Crystal & Space group & Case & Theory & Remark & Result \\
\hline
amorphous Si$_{3}$N$_{4}$ with 4.3×10¹⁴ cm⁻² NH$_{2}$ and 4.3×10¹⁴ cm⁻² NH & - & HfCl4 adsorbed on a full inhibitor layer of trichloro(propyl)silane (bound by Si(nPr)Cl3 + H* → SiC3H7Cl2* + HCl; 2.6 per nm²), 1.16 nm² surface unit cell & transition-state theory on optB88-vdW//r²SCAN+rVV10 & not checked against measurements; one patch of a glass that a learned potential made; the slab has a lower form; with estimated vibrations & Arrhenius E$_{a}$ for molecular desorption at 250 °C 0.81 eV; base-10 logarithm of the rate constant for desorption of the intact molecule in s⁻¹ at 150 °C 9.2; base-10 logarithm of the rate constant for desorption of the intact molecule in s⁻¹ at 250 °C 11.0; base-10 logarithm of the rate constant for desorption of the intact molecule in s⁻¹ at 350 °C 12.3 \\
amorphous SiO2 with 4.1 OH per nm² & - & reaction O-H* + Hf(NEtMe)4 → O-Hf(NEtMe)3* + HNEtMe (Hf(NEtMe)4 = tetrakis(ethylmethylamido)hafnium) at a full inhibitor layer of (dimethylamino)trimethylsilane (bound by SiMe3(NMe2) + H* → SiC3H9* + C2H7N; 2.8 per nm²), 1.45 nm² cell, gas at 10 Pa & transition-state theory on rev-vdW-DF2//r²SCAN+rVV10 & not checked against measurements; an unconfirmed saddle; one patch of a glass that a learned potential made; the separated products may be too high; the slab has a lower form; with estimated vibrations & log10 of the site-normalised net rate (s⁻¹) at 150 °C, parallel reactions not considered -25.3; log10 of the site-normalised net rate (s⁻¹) at 250 °C, parallel reactions not considered -22.0; log10 of the site-normalised net rate (s⁻¹) at 350 °C, parallel reactions not considered -19.7 \\
argutite (GeO$_{2}$) & - & Cu substituting for Ge (Cu$_{Ge}$), most stable geometry for each charge state & DD-r²SCAN & not checked against measurements & (-/2-) CTL above the VBM 3.32 eV; pressure coefficient of the (-1/-2) transition level relative to the valence band maximum 34 meV/GPa; pressure dependence of the (-1/-2) level depth below E$_{C}$, d(E$_{C}$ − E$_{T}$)/dP 18 meV/GPa \\
Si & Fd$\bar{3}$m & ISF lying in the (111) plane, 2% biaxial compressive strain in the plane, periodic repeat of 44 Å & DFT-r2SCAN & not checked against measurements; a shift away from the gap comes only from the repetition & calculated BGN 0.016 eV; ΔE$_{VBM}$ (E$_{VBM}$ minus that of the perfect crystal) 0.062 eV; CBM shift relative to the perfect crystal 0.046 eV \\